According to r2SCAN, YMoB3 [P2_1/m] has a D_calc of 6.27 g cm⁻³, a decomposition energy (negative if stable) of -39 meV/atom, a cohesive energy E_c of 6.31 eV per atom and a D(E_F) of 0.20 per eV per atom.

At the r2SCAN level, Nd2Ni2Cd [P4/mbm] shows a D_calc of 8.06 g cm⁻³, a decomposition energy (negative if stable) of 21 meV/atom and a D(E_F) of 0.63 per eV per atom.

At the optB86b-vdW level, ZnGaPS [R3m] shows a D_calc of 4.07 g cm⁻³.

At the r2SCAN+rVV10 level, sulvanite-type Cu3NbTe4 shows a D_calc of 6.40 g cm⁻³, a decomposition energy (negative if stable) of -77 meV/atom and a cohesive energy E_c of 3.98 eV per atom.

At the r2SCAN+rVV10 level, K3LiP2O7 [C222_1] shows a D_calc of 2.70 g cm⁻³, a decomposition energy (negative if stable) of -16 meV/atom and a cohesive energy E_c of 4.95 eV per atom.

At the r2SCAN level, Y2Tc2C3 [C2/m] shows a D_calc of 6.79 g cm⁻³, a decomposition energy (negative if stable) of -55 meV/atom and a D(E_F) of 0.36 per eV per atom.

According to PBEsol, DyB2C2 [P4/mbm] has a D_calc of 6.97 g cm⁻³, a decomposition energy (negative if stable) of -23 meV/atom and a D(E_F) of 0.17 per eV per atom.

According to r2SCAN, Sc5GeS4 [I4/m] has a D_calc of 3.85 g cm⁻³, a decomposition energy (negative if stable) of 5 meV/atom, a cohesive energy E_c of 5.49 eV per atom and a D(E_F) of 0.41 per eV per atom.

According to r2SCAN, PdAsSe [P2_13] has a D_calc of 7.46 g cm⁻³, a decomposition energy (negative if stable) of -49 meV/atom, a cohesive energy E_c of 3.55 eV per atom and a D(E_F) of 0.52 per eV per atom. When PdAsSe (kalungaite, Pa-3) is measured, the density is 7.59 g/cm³ (calculated from X-ray cell, natural mineral).

At the r2SCAN level, Mn2TiO6 [P-31m] shows a D_calc of 4.96 g cm⁻³, a decomposition energy (negative if stable) of 30 meV/atom and a cohesive energy E_c of 5.55 eV per atom.

At the r2SCAN+rVV10 level, half-Heusler ErNiBi [F-43m] shows a D_calc of 11.24 g cm⁻³ and a decomposition energy (negative if stable) of -69 meV/atom.

According to r2SCAN+rVV10, Dy4SnTe3 [I4/mmm] has a D_calc of 8.28 g cm⁻³, a decomposition energy (negative if stable) of -2 meV/atom and a D(E_F) of 0.37 per eV per atom.